Calculated properties

When gamma′-tetranickel nitride (+1% equibiaxial strain in (110)) is calculated with PBE, the net moment is 0.36 μB/atom.
We ran PBE+U on V$_{4}$Cu$_{2}$O$_{9}$ (P$\bar{3}$c1, No. 165) and found that its net moment is 0.27 μB/atom.
When HfZr2VS8 (P3m1) is calculated with PBE, the net moment is 0.08 μB/atom.
We ran LDA on Cu$_{2}$Sn$_{3}$CdO$_{6}$ (P4mm, No. 99) and found that its net moment is 0.00 μB/atom.
We ran r2SCAN on ordered Na$_{0.75}$Li$_{0.25}$V$_{2}$O$_{4}$ (Pm, No. 6) and found that its net moment is 0.43 μB/atom.
We ran PBEsol on Mn2NiCuSb2 (R3m) (+1.6% uniaxial strain along [0001], other dimensions held) and found that its net moment is 1.43 μB/atom.
When a sheet of CoCr$_{3}$S$_{4}$Br$_{4}$ is calculated with PBEsol, the net moment is 0.75 μB/atom.
We ran PBEsol on FeTaO$_{4}$ (iron(III) tantalate) (P2/c, No. 13) and found that its net moment is 0.83 μB/atom.
When ZnCoO$_{2}$ (R$\bar{3}$m, No. 166) (R$\bar{3}$m symmetry prior to optimization) is calculated with LDA, the net moment is 0.75 μB/atom.
We ran r2SCAN on FeMn2CSn (P4/mmm) and found that its net moment is 1.84 μB/atom.
We ran r2SCAN+rVV10 on MnAsTe$_{3}$ (C2/m, No. 12) and found that its net moment is 0.00 μB/atom.
We ran PBEsol on Cr$_{2}$GeO$_{4}$F$_{2}$ (Pnma, No. 62) (remark: not the ground state) and found that its net moment is 0.67 μB/atom.
We ran PBE on Mn$_{2}$NCl (P3m1, No. 156) and found that its net moment is 0.69 μB/atom.
We ran PBE on Ni$_{2}$FeCrP$_{2}$ (P$\bar{6}$2m, No. 189) (-3% equibiaxial strain in (0001)) and found that its net moment is 0.40 μB/atom.
We ran PBEsol on TiRuO4 (Pmn21) (-2.25% uniaxial strain along [001]) and found that its net moment is 0.01 μB/atom.
Measurements on unstrained GdCl3 (P63/m) find a saturation moment per atom of 1.75 μB. We ran revPBE on hexagonal gadolinium chloride (uniaxial strain ε = +2% along [0001]) and found that its net moment is 1.75 μB/atom.